Simulation summary

DFT (PBEsol) run on Mo3MnRu2 (space group P4/mmm) finished: volume per atom = 13.9 Å³ per atom
HSE06 hybrid DFT run on (100) Zr2AuC surface (space group Cmcm), thickness t = 8.1 Å finished: density of states within about 0.2 eV of the Fermi energy = 0.487 states/eV per atom
PBEsol+DMFT run on NbVFe2 (space group P4/mmm) finished: largest screened d-shell local moment in the paramagnetic phase = 0.845 μ_B, largest instantaneous d-shell magnetic moment = 1.924 μ_B
r2SCAN meta-GGA run on Sr3Au4Cu2 (space group C2/m), (001) surface, 8.4 Å film (remark: doubtful) finished: density of states within about 0.2 eV of the Fermi energy = 0.348 states/eV per atom